DFT results

Au6CuAl2 (space group Fmmm) by SOGGA => density of states within about 0.4 eV of the Fermi level 0.304 states/eV per atom
Mg9In2Sn (space group P4/mmm), neutral nitrogen at an interstitial site, 24-site supercell by PBEsol => density of states within about 0.4 eV of the Fermi level 0.401 states/eV per atom
VIr2Al8 (space group Immm) by r2SCAN+SOC => density of states within about 0.4 eV of the Fermi level 0.177 states/eV per atom
Ta6C3N (space group R3), carbon-site boron (site 3 of 3), 1 of 12 replaced by HISS => density of states within about 0.4 eV of the Fermi level 0.312 states/eV per atom
GaAl6P3As4 (space group P-1), neutral As vacancy (next to 4 Al and 2 Ga), 28-atom cell by OFR2 => density of states within about 0.4 eV of the Fermi level 0.230 states/eV per atom
In3AlN2As2 (space group Pm) by HSEsol => density of states within about 0.4 eV of the Fermi level 0.065 states/eV per atom
Pd4Al (space group P213), Ni substituting for Pd (site 1 of 2), 3.12% Ni by HSE12 => density of states within about 0.4 eV of the Fermi level 0.280 states/eV per atom
hafnium diantimonide (HfSb2) (space group I4/mcm), hafnium-site tantalum, 1 of 8 replaced by HSE06 => density of states within about 0.4 eV of the Fermi level 0.287 states/eV per atom
Ba2Ti6O13 (space group C2/m), titanium-site lanthanum (site 3 of 3), 1 of 12 replaced by HSE12 => density of states within about 0.4 eV of the Fermi level 0.061 states/eV per atom
YAsO (space group Cm), oxygen-site chlorine, 1 of 10 replaced by r2SCAN => density of states within about 0.4 eV of the Fermi level 0.144 states/eV per atom
NbPtSi (space group Pnma), platinum-site zinc, 1 of 8 replaced by AM05 => density of states within about 0.4 eV of the Fermi level 0.507 states/eV per atom
NiAs-type PtSn (space group P63/mmc), Ag substituting for Sn, 1 in 16 by WC => density of states within about 0.4 eV of the Fermi level 0.364 states/eV per atom
Cu7P (space group Fm-3m), neutral phosphorus antisite on the copper site (next to 12 Cu), 32-site supercell by PBEsol => density of states within about 0.4 eV of the Fermi level 0.287 states/eV per atom
Hf3ZrS5Te3 (space group P3m1), tellurium-site bismuth (site 3 of 3), 1 of 12 replaced by r2SCAN+D3(BJ) => density of states within about 0.4 eV of the Fermi level 0.211 states/eV per atom
Ta4FePt (space group P4/mcc) by HSE06 => density of states within about 0.4 eV of the Fermi level 0.650 states/eV per atom
Zr3O (space group P6322), Bi substituting for Zr, 1 in 18 by r2SCAN => density of states within about 0.4 eV of the Fermi level 0.649 states/eV per atom
SrAg2GaGe (space group I4mm) by HSE06 => density of states within about 0.4 eV of the Fermi level 0.330 states/eV per atom
CoNiSi (space group Pnma) by r2SCAN+rVV10 => density of states within about 0.4 eV of the Fermi level 0.767 states/eV per atom
Nb12CuPb3 (space group Fm-3) by HSE06 => density of states within about 0.4 eV of the Fermi level 1.026 states/eV per atom, energy of mixing from Nb3Cu and Nb3Pb in the Pm-3n structure 41.67 meV/atom
PtPd4Ag3Au (space group Imm2) by r2SCAN => density of states within about 0.4 eV of the Fermi level 0.639 states/eV per atom, energy of mixing from PtPd4Ag4 and PtPd4Au4 in the I4/mmm structure -8.667 meV/atom
Ti2In5 (space group P4/mbm) by LDA => density of states within about 0.4 eV of the Fermi level 0.700 states/eV per atom
SrPd4Bi2 (space group I4/mcm) by HSE12s => density of states within about 0.4 eV of the Fermi level 0.425 states/eV per atom
CaHf2Ir2 (space group I4/mmm) by PBEsol => density of states within about 0.4 eV of the Fermi level 0.592 states/eV per atom
Hf2MoGe2 (space group P4/mbm) by optB86b-vdW => density of states within about 0.4 eV of the Fermi level 0.342 states/eV per atom